HSE06 on r2SCAN geometries predicts that an H atom (neighbours In at 1.86 Å (which has 5 O), In at 1.89 Å (5 O); nearest O at 2.33 and 2.45 Å) at an O vacancy holding one H (charge -1; as H on metal; the missing O was bonded to 3 In and 1 Ga; nearest metals In at 1.6 Å, In at 1.7 Å, In at 2.5 Å, In at 3.3 Å and In at 3.4 Å) in In-Ga-Zn oxide (amorphous, 4:1:1 metal atomic ratio) (remark: such values missed their lab check, which had only other elements; a learned potential made the glass; it may ionize in a larger cell; metals trap two of the electrons, and in HSE06 such forms are almost never as stable as charge +1) has a ²H C_Q of 0.053 MHz and an electric-field-gradient (EFG) asymmetry η of 0.55.
r2SCAN+rVV10//rev-vdW-DF2 gives BH2N(C(CH3)(NCH3))(CH3) adsorbed on Rh(111) (remark: the same calculation in rev-vdW-DF2 missed its lab check; the slab's lower magnetic state isn't used) a ΔE_ads (negative for stable adsorption) of -3.41 eV and an energy of formation from BH3(g), NH3(g), CH4(g) and H2(g) of 0.37 eV.
transition-state theory on ωB97M-V//r2SCAN+rVV10 predicts that H2 adsorbed on a full inhibitor layer of (diethylamino)trimethylsilane (bound by SiMe3(NEt2) + H* → SiC3H9* + C4H11N; 2.7 per nm²) on amorphous Al2O3 surface bearing 7.2 OH groups per nm² (in-plane cell area 1.11 nm²) (remark: r2SCAN+rVV10 missed its lab check on layers' densities and losses; one patch of a glass that a learned potential made; the slab has a lower form) has a base-10 logarithm of the rate constant for desorption of the intact molecule in s⁻¹ at 250 °C of 13.0, a base-10 logarithm of the rate constant for desorption of the intact molecule in s⁻¹ at 350 °C of 12.9 and a base-10 logarithm of the rate constant for desorption of the intact molecule in s⁻¹ at 450 °C of 12.9.
ωB97X-D3(BJ) predicts that gaseous FeCl(CO)4 (name: tetracarbonylchloroiron) has a Hirshfeld spin population on each CO ligand of 0.01.
rev-vdW-DF2//r2SCAN+rVV10 predicts that the reaction GaCH3(g) → GaCH3* (adsorption of a growth species) on adsorbate-free GaAs(001) with the c(4×4)α structure (in-plane supercell area 1.28 nm²) (remark: not checked against measurements; a bond of the slab itself opens) has an energy of the adsorbed system relative to the separated surface and adsorbate of -2.00 eV.
LAK on r2SCAN geometries gives an O atom (neighbours Zn at 1.95 Å (which has 4 O), Zn at 2.04 Å (4 O), In at 2.13 Å (5 O), In at 2.38 Å (6 O); 2.61 Å from the defect) at interstitial H (charge 0; as H on metal; nearest metals Zn at 1.7 Å, In at 1.9 Å, Ga at 2.8 Å, Zn at 2.8 Å and In at 2.9 Å) in amorphous InGaZnO4 (remark: a learned potential made the glass; the structure isn't a minimum in HSE06; this form is never the stable one in HSE06) an isotropic ¹⁷O hyperfine constant a_iso of -15.2 MHz, an oxygen-17 principal hyperfine parameter A of smallest magnitude of -3.6 MHz, a principal ¹⁷O HFCC (middle in magnitude) of -3.7 MHz and a largest-magnitude ¹⁷O A-tensor principal component of -38.4 MHz.
r2SCAN on r2SCAN+rVV10 geometries predicts that an isolated slab with 6 metal-atom layers built from bulk ferroelectric Pca21 Hf0.5Zr0.5O2 in the (100) orientation (1:1 replacement of O with NH on both faces, 2 per face per 26 Å² cell, Hf and Zr occupying alternate planes, polar along c) (remark: not checked against measurements) has a surface energy γ (mean of both faces, relative to the crystal and free NH3 and H2O at 0 K) of 3.0 J m-2, a formation energy relative to bulk monoclinic P21/c and gas-phase NH3 and H2O at 0 K of 854.9 meV per cation, a bulk energy difference ΔE, parent phase minus monoclinic (P21/c) phase of 54.6 meV per cation and a formation energy per NH replacing one O of the pristine slab, using NH3 and producing H2O (negative if favorable) of 1.126 eV.
HSE06 gives 4H hexagonal metallic silver (r2SCAN-relaxed structure) a ρ₀λ product along a (constant mean free path approximation) of 8.52 ×10⁻¹⁶ Ω m², a (ρ₀λ)_c, constant mean free path of 8.89 ×10⁻¹⁶ Ω m² and a ρλ (constant λ, from direction-averaged σ) of 8.64 ×10⁻¹⁶ Ω m².
optB88-vdW//rev-vdW-DF2 predicts that the reaction Ta(NH2)Br2* → TaBr2* + NH2* on N-terminated ε-TaN(10-11) (remark: this method puts whole depositions too far uphill) has a surface reaction energy ΔE, each adsorbate in its own cell of -0.25 eV.
HSE06 predicts that nitrogen substituting for oxygen in amorphous indium gallium zinc oxide (In:Ga:Zn = 2:3:1) (O site with d(O–Ga) = 1.98 Å and d(O–In) = 2.14, 2.20, 2.28 Å in the defect-free cell) (remark: a learned potential made the glass; not checked against measurements, and a related check on crystals missed; the RPA puts such levels lower in energy; one site in one model) has a trap depth Ec − Et (+1/-1) of 0.82 eV.
optB88-vdW//rev-vdW-DF2 gives Mo(C6H6)2_ads on molybdenum (110) (remark: the same calculation in rev-vdW-DF2 missed its lab check on binding energies) a Gibbs adsorption energy within the harmonic approximation at 200 °C and 10 Pa of -0.74 eV, a Gibbs adsorption energy within the harmonic approximation at 300 °C and 10 Pa of -0.49 eV and a Gibbs adsorption energy within the harmonic approximation at 400 °C and 10 Pa of -0.24 eV.
scalar-relativistic CCSD(T) predicts that the isolated neutral Ar–Hf diatomic system (zero of energy at infinitely separated atoms, lowest electronic state obtained) (remark: not checked against measurements) has an interaction potential at an internuclear distance of 0.45 Å of 2441.1 eV, an interaction potential at an internuclear distance of 0.5 Å of 1743.2 eV, an interaction potential at an internuclear distance of 0.6 Å of 952.8 eV, an interaction potential at an internuclear distance of 0.7 Å of 564.3 eV, an interaction potential at an internuclear distance of 0.8 Å of 347.2 eV and an interaction potential at an internuclear distance of 0.9 Å of 217.6 eV.
r²SCAN predicts that an unsaturated bond on a Ga atom bonded to three As atoms, close to the interface of HfO2 on GaAs(110) (1.0 Å into the GaAs from interface 1, the upper (110) face of GaAs against HfO2, total charge 0, reaction: Ga• + H2 → Ga-H + H) (remark: one path at one site in one model; the H2 is bound to the site; the released atom ends up bonded, not free; the products have a lower arrangement; only H's modes are counted; not checked against measurements) has a zero-point energy correction to the forward activation energy, with hydrogen of -0.101 eV, a ΔZPE of the forward barrier for D of -0.072 eV, a ZPE(transition state) − ZPE(final state) for hydrogen of -0.077 eV, a ΔE_ZPE,rev (D) of -0.054 eV, a zero-point energy contribution to ΔE of reaction, with hydrogen of -0.025 eV and a reaction-energy shift from zero-point motion for ²H of -0.017 eV.
r²SCAN predicts that bismuth on the silicon site in beta-trisilicon tetranitride (lowest-energy configuration for each charge state) (remark: not checked against measurements) has a lowest principal value of the elastic dipole tensor for q = +1, EF = E_VBM (positive = expansive) of 19.9 eV, an intermediate principal component of the defect elastic dipole in charge state +1, Fermi energy at the valence-band maximum, positive for a defect that expands the host of 22.7 eV and a largest elastic dipole eigenvalue at charge +1, Fermi energy at the valence-band maximum (positive if the lattice expands) of 23.1 eV.
HSE06 on r2SCAN geometries predicts that an In atom (neighbours O at 2.09, 2.10, 2.17, 2.22, 2.23 and 2.62 Å; nearest metal Zn at 2.97 Å; 5.44 Å from the defect) at an O vacancy (charge +1; the missing O was bonded to 2 In and 2 Zn; nearest metals In at 1.8 Å, Zn at 2.3 Å, Zn at 2.6 Å, In at 2.6 Å and Zn at 3.3 Å) in amorphous In-Zn-O with In:Zn = 2:1 (remark: a learned potential made the glass; it may ionize in a larger cell; this form is never the stable one in HSE06) has a spin-up minus spin-down s-electron count in the atomic PAW sphere of 0.002 electrons, a p contribution to the atom's net spin in its projector augmented-wave (PAW) sphere of 0.000 electrons and a nd↑ − nd↓ in the atom's PAW sphere of 0.000 electrons.
DD-PBE0 predicts that one absorbed water molecule (undissociated or split into a hydroxyl pair) in an amorphous oxide with cation ratio In:Ga:Zn = 1:2:1 (at a site beside a void where it rests at charge 0 as two hydroxyls, with O bonded to Zn at 2.02 Å, Ga at 2.05 Å, Ga at 2.05 Å, and O bonded to Zn at 2.03 Å, In at 2.12 Å, Fermi level at the conduction band minimum, against water vapour) (remark: a learned potential made the glass; not checked against measurements, and a related check on crystals missed; without dispersion; one site in one model) has a formation energy in charge state 0 of -1.02 eV.
r2SCAN+rVV10 gives 1,2,4-triazole adsorbed on α-cristobalite SiO2(101) with 2.4 OSiMe3 and 2.4 OH per nm² (molecular adsorption, coverage 0.61 nm⁻²) (remark: distant slab atoms move, so it may depend on the cell's size; one of several forms of this termination) a d_min(H···N) for O-H···N hydrogen bonds donated by the surface of 1.73 Å, a largest N-H bond length change upon adsorption of 0.017 Å, a largest C-N bond length change upon adsorption of -0.009 Å and a largest change in N-N bond length on adsorption of -0.004 Å.
rev-vdW-DF2 gives atomic H on the ferromagnetic Ni(111) surface (2.1 H atoms/nm², most stable site) (remark: this method missed its lab check on pure metals) a dissociative adsorption energy of gaseous H2 per H atom (negative for exothermic adsorption) of -0.54 eV.
HSE06 on r2SCAN+rVV10 geometries gives TiO2:Er,F (rutile, 1 Er_Ti + 1 F_O in 8 f.u.) (lowest-energy configuration found, relaxed to zero stress, space group Cm) (remark: not checked against measurements; 4f levels left out) a computed Eg of 3.7 eV.
ωB97M-V//ωB97X-D3(BJ) predicts that the gas-phase dissociation TaF5(C2H4)⁻ → TaF4(C2H4)⁻ + F (remark: not checked against measurements) has a dissociation energy D_0 of 4.73 eV.
LDA predicts that Mg-doped monoclinic Hf0.5Zr0.5O2 (P21/c) with Mg on 3.12% of cation sites and charge-compensating vacancies on 1.56% of O sites (+2% biaxial strain relative to the polar phase's (111) plane, lowest-energy orientation for this phase, one Zr16Hf15MgO63 SQS cell) (remark: not checked against measurements) has a direction-averaged clamped-strain static permittivity of 19.3, a clamped out-of-plane static dielectric constant, long axis tilted ~55° and 2-fold axis ~55° from the film normal, the normal lying within the obtuse angle of 20.2, an ε∞ (mean) of 5.23, a minimum principal value of the static relative permittivity tensor at fixed strain of 16.5, an intermediate principal static dielectric constant at constant strain of 20.3 and a largest eigenvalue of the static dielectric tensor at fixed strain of 21.2.
r²SCAN predicts that substitutional S on the Ru sublattice at the Σ7 (321)/[-111] STGB in CsCl-type RuAl (solute on the Ru site 1.2 Å away from the interface plane, boundary area of 1.00 nm² per solute atom) (remark: not checked against measurements; the solute relaxes over 1 Å off that site) has an E_seg vs. substitutional solute in bulk RuAl (E_seg < 0: segregation favored) of -1.38 eV.
ωB97X-D3(BJ) predicts that gaseous ScCl3(NCMe)⁻ (doublet, anion of: (acetonitrile)trichloroscandium) has an energy of zero-point vibrations of 1.328 eV.
HSE06 predicts that Cl migration by the interstitial mechanism in 3C-SiC (F-43m) (path: the lowest for long-range travel, charge +1) (remark: a rival form or path lies close; not checked against measurements) has a lowest principal value of the elastic dipole difference, saddle point minus orientation-averaged ground state (positive = expansive) of -11.8 eV, a middle eigenvalue of ΔP = P_saddle − ⟨P_ground state⟩, with ⟨ ⟩ the average over orientations (positive for lattice expansion) of 5.8 eV and a largest eigenvalue of ΔPij = Pij(saddle) − ⟨Pij(ground state)⟩ averaged over orientations (positive for lattice expansion) of 10.2 eV.